First-principles data

| Compound | System | Method | Remark | Result |
|---|---|---|---|---|
| (N₂)_i in amorphous In–Ga–Zn–O (In:Ga:Zn = 1:2:1) | averaged over void-adjacent sites | HSE06 (relaxed in HSE06) | a learned potential made the glass; not checked against measurements; a lower hop is often missed; one hop doesn't show how mobile it is | lowest E_m (single N₂ hop, q = 0) 2.14 eV |
| O_i defect in amorphous In-Ga oxide, cation ratio In:Ga = 1:2 | per-site values, averaged | DD-PBE0 | a learned potential made the glass; not checked against measurements; it may sooner change its charge at some sites; a lower hop is often missed | lowest single-hop barrier (charge -2, the spare oxide ion moves on) 1.09 eV |